PBE+D3(BJ) gives MoPBr [P-6m2, hexagonal] (1.5 GPa) a lattice parameter a of 3.169 Å, a unit cell dimension c of 12.07 Å, a crystal density of 6.545 g/cc, a mean nearest-neighbour distance of 2.528 Å, a shortest Mo nearest-neighbour distance of 2.432 Å and a first-shell Mo bond distance (max.) of 2.623 Å.

DFT (PBEsol) gives Nd2AlGaO6 [R-3, rhombohedral] (+3% (0001) biaxial strain) a lattice parameter a of 5.554 Å, a unit cell dimension c of 12.72 Å, a crystal density of 7.057 g/cc, a mean nearest-neighbour distance of 2.023 Å, a shortest O nearest-neighbour distance of 1.925 Å and a first-shell O bond distance (max.) of 2.001 Å.